crystal; symmetry; system; functional; calculated energy gap [eV]; experiment
Hf2Zr2Se5S3; -; 2D slab; BLYP; 0.69; -
HfTaSi(110); Fmmm; 6.7 Å thick layer; LDA; 0.00; -
t-hafnium(IV) oxide; -; -; RPBE; 4.76; HfO2 (phase not stated): band gap = 5.5 eV (bulk)
TiNbO4(010); Pnc2; 7.0 Å thick layer; PBEsol; 0.00; -
InAlSe3(11-20); R3c; 6.6 Å thick layer; HSE06@PBE; 1.54; -
ordered Al0.5Ga0.5N(100); Pca21; 13.7 Å thick layer; HSE06@PBE; 3.36; -
B2NP(11-20); R3m; 8.6 Å thick layer; r²SCAN; 0.59; -
PdSeS; P21/c; (010) surface, 5.7 Å film; HSE06; 1.32; bulk PdSeS (PdS2 type): band gap = 0.65 eV